First-principles data

HSE06 (partly with r2SCAN force constants) + T-matrix and Boltzmann transport predicts that Mn on Ga's site in ZnInGaO4 (R3m) (ordered model, neutral, 4 unpaired electrons, 1e20 defects/cm³) (remark: the same calculation in r2SCAN missed its lab check; leaves out scattering by the defect's spin or reorientation; the real, disordered material conducts heat much less well) has a mean phonon-defect scattering rate τ⁻¹ at a frequency of 0.5 THz of 0.0025 ns⁻¹, a mean phonon-defect scattering rate τ⁻¹ at a frequency of 1 THz of 0.034 ns⁻¹, a mean phonon-defect scattering rate τ⁻¹ at a frequency of 1.5 THz of 0.17 ns⁻¹, a mean phonon-defect scattering rate τ⁻¹ at a frequency of 2 THz of 0.53 ns⁻¹, a mean phonon-defect scattering rate τ⁻¹ at a frequency of 3 THz of 12 ns⁻¹ and a mean phonon-defect scattering rate τ⁻¹ at a frequency of 4 THz of 7.4 ns⁻¹.